Simulation summary

In the lab, Ba7Al13 (P-3m1) shows a = 6.099, c = 17.269 Å (single crystal, X-ray diffraction).
Task: estimate the r2SCAN result for Ba7Al13 [P-3m1].
Answer: lattice parameter a 6.042 Å and unit-cell parameter c 17.25 Å

Task: estimate the N12 result for PtAlO4 [I41md].
Answer: electronic DOS in a window of about ±0.4 eV centered on the Fermi energy 0.463 states/eV per atom

Task: estimate the r2SCAN result for Mo12Ir2PtAl [Pmm2].
Answer: electronic DOS in a window of about ±0.4 eV centered on the Fermi energy 0.851 states/eV per atom

Q: What does r2SCAN+rVV10 give for Zn2CrAl3O8 [R-3m]?
A: The highest spin moment of any atom is 2.571 μ_B.

Q: What does HSE06 give for neutral interstitial Ba in BaMg4Ge3 [P4/mmm] (32 atoms/cell)?
A: The electronic DOS in a window of about ±0.4 eV centered on the Fermi energy is 0.143 states/eV per atom.

Task: estimate the r2SCAN result for a neutral Hf vacancy in Hf2TaNbC4 [I4/mmm] (32-atom cell).
Answer: electronic DOS in a window of about ±0.4 eV centered on the Fermi energy 0.256 states/eV per atom

Q: What does r2SCAN give for an I-for-Se substitution (site 2 of 2) in Y8GaSe4S3 [R-3m] (dopant: I, 25%)?
A: The electronic DOS in a window of about ±0.4 eV centered on the Fermi energy is 0.330 states/eV per atom.

Q: What does SevenNet-0+D3(BJ) (machine-learned potential) give for O substituting for F in Rb2PbZnF6 [Fm-3m] (1 in 24)?
A: The substitution energy is 2.7 eV.

Q: What does PBEsol give for Ni2Cu4SnSb7 [Pm] (remark: doubtful: the cell and its end members may not have kept one structure)?
A: The energy relative to the composition-weighted average of NiCu2Sn4 and NiCu2Sb4 in their R-3m forms is 45.26 meV/atom.

Q: What does PBEsol give for a Bi-for-Mn substitution in K2MnH6 [Fm-3m] (sublattice concentration 1/4) (remark: doubtful: the run may have ended in a false, metastable or unconverged electronic or spin state)?
A: The M_tot per cell is 8.074 μ_B.

Q: What does r2SCAN+D3(BJ)-ATM give for the HfZrSn2S8(100) surface [I-4m2] (8.3 Å thick film)?
A: The ionisation energy is 6.3 eV.

Task: estimate the HISS result for the In2GaAlSe6(001) surface [C2/c] (7.9 Å thick film) (remark: doubtful: it includes the strain energy of another functional's geometry).
Answer: surface energy 0.4 J/m²

Q: What does N12 give for the (11-20) surface of Mg2Zn3S4Te [R3m] (5.9 Å film)?
A: The ionisation energy is 5.5 eV.

Q: What does r2SCAN+D3(BJ) give for a 2D form of MnV2S6 [C2/m] (2L)?
A: The electronic DOS in a window of about ±0.2 eV centered on the Fermi energy is 0.472 states/eV per atom, the spin polarization around the Fermi energy is 46.45 % and the highest spin moment of any atom is 3.126 μ_B.

Task: estimate the TM result for Ca8Mg4Pd11AuAs16 [I-4m2].
Answer: electronic DOS in a window of about ±0.4 eV centered on the Fermi energy 0.357 states/eV per atom

Q: What does HSE06 give for Li2MgCdAs2 [P-4m2]?
A: The V/N is 20 Å^3/atom.